Simulation summary

Within DD-PBE0 on HSE06 geometries, oxygen-site fluorine paired with zirconium-site yttrium in ordered Hf₀.₅Zr₀.₅O₂ [Pc, #7] (polar orthorhombic phase, Hf and Zr in alternate (001) planes, charge -1, spin 1/2, on the O site with 1 Hf and 2 Zr at a mean 2.11 Å, about C1 symmetry, nucleus: Zr with 6 O at 2.11 to 2.40 Å and 1 F at 2.19 Å, with the most spin) (remark: hardly checked against measurements for such a metal; this charge is never the stable one; much of the isotropic part may be the PAW potential's error; the isotropic part is numerically unsure by about 3 MHz; the orbital term is left out, and may be large; the isotropic part lacks core polarization) is found to have a ⁹¹Zr Fermi contact term A_iso of 92.3 MHz.

Within r2SCAN on HSE06 geometries, zirconium-site manganese in monoclinic ZrO₂ (charge 0, spin 3/2, about C1 symmetry, nucleus: Zr with 7 O at 2.06 to 2.28 Å, 3.3 Å from the atom with the most spin) (remark: hardly checked against measurements for such a metal; the isotropic part is numerically unsure by about 3 MHz; the isotropic part lacks core polarization; in a test radical the isotropic part was over 25% off the all-electron value) is found to have a ⁹¹Zr Fermi contact term A_iso of -3.30 MHz.